V_O with 2 added Cl near the a-HfO₂/a-In₂O₃ interface, 0.6 Å deep in a-In₂O₃, measured from interface 1; HISS (remark: one site in one model; a lower structure may be missing; not checked against measurements); binding energy (positive if bound) relative to 2 free Cl atoms (charge +2 before and after): 1.59 eV; binding energy (positive if bound) relative to 2 free Cl atoms (Fermi level at the VBM of amorphous In2O3): 1.59 eV; binding energy (positive if bound) relative to 2 free Cl atoms (Fermi level at mid-gap of amorphous In2O3): 1.59 eV
V_O with 2 added Cl near the a-Al₂O₃/a-InGaZnO₄ interface, 0.6 Å deep in a-Al₂O₃, measured from interface 1; HISS (remark: one site in one model; not checked against measurements); binding energy (positive if bound) relative to 2 free Cl atoms (charge 0 before and after): 7.62 eV
V_O with 2 added Cl near the a-SiO₂/a-InGaZnO₄ interface, 0.8 Å deep in a-InGaZnO₄, measured from interface 1; DFT-r2SCAN (remark: one site in one model; a lower structure may be missing; includes a wider rearrangement of the stack; its depth differs with its charge; not checked against measurements); binding energy (positive if bound) relative to 2 free Cl atoms (charge +2 before and after): 2.32 eV; binding energy (positive if bound) relative to 2 free Cl atoms (Fermi level at the VBM of amorphous InGaZnO4): 2.32 eV